First-principles data

When the reaction PF2* → PF* + F* on Ni/Si-terminated NiSi(111) is calculated with optB88-vdW//rev-vdW-DF2 (remark: not checked against measurements), the reaction energy (each species adsorbed separately) is -1.44 eV.
When the reaction Al(CH2CHCH2)I2* → AlI2* + CH2CHCH2* on Al/Ni-terminated NiAl(110) is calculated with optB88-vdW//rev-vdW-DF2 (remark: this method puts whole depositions too far uphill; a bond is so stretched that an adsorbate may be little more than its pieces), the reaction energy (each species adsorbed separately) is 0.34 eV.